DFT results

When ordered Rb2S0.5Te0.5 in R-3m, no. 166 is calculated with PET-OMat-S (machine-learned potential), the average volume per atom is 46.3 A^3/atom.